Compound, Method, Remark, Result
Al0.1875Ga0.8125N/AlN on AlN(0001), HSE06 + spin-orbit coupling, this method failed a lab check: barrier for holes, valence band offset of Al0.1875Ga0.8125N with respect to AlN 0.724 eV
InP1−xSbx (x = 0.9375)/MgTe heterostructure (substrate: MgTe(110)), HSE06 + spin-orbit coupling, -, valence band offset of InP0.0625Sb0.9375 with respect to MgTe 1.56 eV; calculated energy gap of InP0.0625Sb0.9375 0.0630 eV; calculated energy gap of MgTe 3.01 eV
MgxZn1−xO (x = 0.25)/MgxZn1−xO (x = 0.0625) heterostructure (substrate: GaN(0001)), HSE06 + spin-orbit coupling, this method failed a lab check: barrier for holes, valence band offset of Mg0.25Zn0.75O with respect to Mg0.0625Zn0.9375O -0.172 eV
InAs0.75P0.0625Sb0.1875/ZnTe heterostructure (substrate: ZnTe(110)), HSE06 + spin-orbit coupling, -, valence band offset of InAs0.75P0.0625Sb0.1875 with respect to ZnTe 0.342 eV; calculated energy gap of InAs0.75P0.0625Sb0.1875 0.185 eV; calculated energy gap of ZnTe 1.99 eV
KTaO3/AgTaxNb1−xO3 (x = 0.5) heterostructure (substrate: KTaO3(001)), a dielectric-dependent hybrid + spin-orbit coupling, -, valence band offset of KTaO3 with respect to AgTa0.5Nb0.5O3 -0.749 eV; calculated energy gap of KTaO3 3.77 eV; calculated energy gap of AgTa0.5Nb0.5O3 2.68 eV
AlxGa1−xN (x = 0.25)/GaN heterostructure (substrate: Al0.25Ga0.75N(0001)), HSE06 + spin-orbit coupling, this method failed a lab check: barrier for holes, valence band offset of Al0.25Ga0.75N with respect to GaN -0.223 eV
CaxPb1−xHfO3 (x = 0.5)/BaSnO3 heterostructure (substrate: BaSnO3(001)), a dielectric-dependent hybrid + spin-orbit coupling, -, valence band offset of Ca0.5Pb0.5HfO3 with respect to BaSnO3 1.39 eV; calculated energy gap of Ca0.5Pb0.5HfO3 4.43 eV; calculated energy gap of BaSnO3 3.03 eV
β-AlInxGa1−xO3 (x = 0.5)/β-Ga2O3 heterostructure (substrate: β-Ga2O3(010)), a dielectric-dependent hybrid + spin-orbit coupling, this method failed a lab check: barrier for holes, valence band offset of β-AlIn0.5Ga0.5O3 with respect to β-Ga2O3 -0.0365 eV
β-Al0.25In0.25Ga1.5O3/β-Al1.5In0.25Ga0.25O3 heterostructure (substrate: β-Ga2O3(−201)), a dielectric-dependent hybrid + spin-orbit coupling, this method failed a lab check: barrier for holes, valence band offset of β-Al0.25In0.25Ga1.5O3 with respect to β-Al1.5In0.25Ga0.25O3 0.313 eV
LaGaO3/NaTaO3 on SrTiO3(001), a dielectric-dependent hybrid + spin-orbit coupling, -, valence band offset of LaGaO3 with respect to NaTaO3 0.217 eV; calculated energy gap of LaGaO3 5.78 eV; calculated energy gap of NaTaO3 4.45 eV
InxAl1−xAs (x = 0.9375)/Zn0.1875Cd0.5Mg0.3125Se heterostructure (substrate: ZnSe0.25Te0.75(110)), HSE06 + spin-orbit coupling, -, valence band offset of In0.9375Al0.0625As with respect to Zn0.1875Cd0.5Mg0.3125Se 1.20 eV; calculated energy gap of In0.9375Al0.0625As 0.477 eV; calculated energy gap of Zn0.1875Cd0.5Mg0.3125Se 2.10 eV
GaAs1−xSbx (x = 0.0625)/Ge heterostructure (substrate: GaAs(110)), HSE06 + spin-orbit coupling, -, valence band offset of GaAs0.9375Sb0.0625 with respect to Ge -0.463 eV; calculated energy gap of GaAs0.9375Sb0.0625 1.15 eV; calculated energy gap of Ge 0.711 eV